We ran RPBE//rev-vdW-DF2 on HCO adsorbed on Ir(111) precovered with 1.9 (Cp) per nm² (1.61 nm² cell) (remark: the same calculation in rev-vdW-DF2 missed its lab check on clean surfaces; the layer has a lower arrangement that the search missed) and found that its formation energy referenced to gas-phase CH4, H2O and H2 is 1.96 eV.
When HCOO(ads) on Ru(10-15) at a preadsorbed p-cymene coverage of 0.6 nm⁻² (1.69 nm² cell, cymene: p-cymene) is calculated with r2SCAN+rVV10//rev-vdW-DF2 (remark: the same calculation in rev-vdW-DF2 missed its lab check on clean surfaces; the search may have missed a lower arrangement of the layer), the formation energy referenced to gas-phase H2O, CH4 and H2 is 0.18 eV.